Formula	Space group	Case	Method	Remark	Result
PtNi2Ag3O6	C2/m	neutral O monovacancy (site 1 of 2), 36-atom supercell, referenced to the pure elements	r2SCAN	-	ΔE_f 2.46 eV
V4Ni2P3	Amm2	-	PBEsol+DMFT	-	largest lasting magnetic moment of any d shell in the paramagnetic regime 0.308 μB; max. instantaneous d moment 1.896 μB; quasiparticle mass enhancement 1.321
CdZn3Se2Te2	Cm	(010) surface, 4.2 Å film	PBEsol	-	ionization potential (IP) 5.77 eV
Sc2Ir6B(1 1 1)	Fm-3m	9.2 Å slab	HSE12s	doubtful: it includes the strain energy of another functional's geometry	surface formation energy 2.77 J/m²
CsMgTlTe2	C2/m	-	EV93	-	calculated band gap E_g 1.83 eV
CoAlSi	F-43m	neutral Si monovacancy, 24-atom supercell, referenced to the pure elements	LDA	doubtful: it includes the strain energy of another functional's geometry	ΔE_f 3.32 eV
CsLaS2	R-3m	-	PBEsol	-	calculated width of the largest electronic gap close to E_F 2.340 eV; calculated E_gap (HOMO-LUMO) 2.340 eV
Ta2NiAl3(10-10)	P63/mmc	4.4 Å slab	r2SCAN	-	average distance from each atom to its closest neighbor 2.523 Å; z_max − z_min of the slab's atomic positions 3.033 Å; minimum nearest-neighbour distance 2.471 Å
La2Pt2Ga3Ge3	C2	-	MS0	doubtful: it includes the strain energy of another functional's geometry	formation energy per atom -0.92 eV per atom
Pd3Cu3Au2	Cmmm	-	PBEsol	-	electronic density of states near the Fermi level (within about 0.4 eV) 0.553 states/eV per atom
ordered GaP0.5As0.25Sb0.25	P2221	Si incorporated on the As sublattice, 1-in-4 replacement	HSE06	doubtful: it includes the strain energy of another functional's geometry	energy of substitution 1.84 eV
Al3B2P4As(0 1 0)	Cm	7.1 Å slab	HSE06	-	surface formation energy 0.89 J/m²
Hf4Ti2CN5	P3m1	neutral Hf monovacancy (site 4 of 4), 48-atom supercell, referenced to the pure elements	LDA	doubtful: it includes the strain energy of another functional's geometry	ΔE_f 6.31 eV
cotunnite hafnium oxide	Pnma	W incorporated on the Hf sublattice, 1-in-8 replacement	r2SCAN	-	a 5.526 Å; unit-cell parameter b 3.316 Å; unit-cell parameter c 6.526 Å; average distance from the dopant site to its 9 nearest neighbors 2.314 Å; relative change in volume per atom 0.567 %
Hf6Zr2CN7	Pmmm	neutral Zr monovacancy (next to 2 C and 4 N), 32 atoms/cell	AM05	-	electronic density of states near the Fermi level (within about 0.4 eV) 0.242 states/eV per atom
Mo8CP3	P422	-	HSE06	-	calculated band gap E_g 0.00 eV